Computed values

Formula & Functional & Remark & lg(k_des/s⁻¹) at T = 200 °C & lg(k_des/s⁻¹) at T = 300 °C & lg(k_des/s⁻¹) at T = 400 °C \\
\hline
Ru(0001) slab with adsorbed cyclo[C(C(CH3)2)CHCHC(CH2)CHCH] & detailed balance with unit sticking on optB88-vdW//rev-vdW-DF2 & the same calculation in rev-vdW-DF2 missed its lab check on binding energies & -24.0 & -16.2 & -10.8 \\